Calculated properties

| Formula | Space group | System | Functional | Remark | Magnetization M [Bohr magnetons per atom] | measured |
|---|---|---|---|---|---|---|
| V5MnFe4 | #123 | - | r2SCAN | doubtful | 0.34 | - |
| Pu3Sn | P4mm | - | r2SCAN | - | 0.00 | - |
| CoPd3 | #65 | - | HISS | - | 0.81 | CoPd3 (phase not stated): saturation moment per atom = 0.84 μB |
| Co6PdNi5 | Immm | - | mTASK | - | 1.34 | - |
| CeAuGe | #186 | -2.4% biaxial strain parallel to (11-20) | r2SCAN | - | 0.33 | - |
| Fe3Pt | #10 | - | MVS | - | 2.30 | Fe3Pt (Cu3Au (L1_2) type, ordered, Pm-3m): saturation moment per atom = 2.2 μB (extrapolated to 0 K, magnetization) |
| Lu2CoCuO6 | R-3 | - | PBEsol | - | 0.20 | - |
| Sc4Mn2Fe2Si3Ge | #6 | -1.5% biaxial strain parallel to (010) | PBEsol | - | 0.42 | - |
| OsPd8 | #139 | - | MS1 | - | 0.20 | - |
| Ba3Mn2FeO9 | #156 | - | PBEsol | - | 0.27 | - |
| Mn6ZnSn | #6 | external pressure of 8 GPa | r2SCAN | - | 0.03 | - |
| Mo2WIn3O12 | C2/m | - | PBEsol | - | 0.06 | - |